DFT results

junction between Hg0.4375Zn0.25Cd0.3125Se and Cd0.25Mg0.75Se0.625Te0.375 grown on ZnTe(001) | HSE06 with spin–orbit coupling | conduction band step from Hg0.4375Zn0.25Cd0.3125Se to Cd0.25Mg0.75Se0.625Te0.375 1.412 eV | valence band step from Cd0.25Mg0.75Se0.625Te0.375 to Hg0.4375Zn0.25Cd0.3125Se 0.183 eV | calculated bandgap of Hg0.4375Zn0.25Cd0.3125Se 0.703 eV | calculated bandgap of Cd0.25Mg0.75Se0.625Te0.375 2.298 eV
I4/mcm CuAl2(110) on R-3m BaGeF6(11-20) | r²SCAN+rVV10 | shortest film–substrate distance 1.99 Å | interface dipole potential 1.05 eV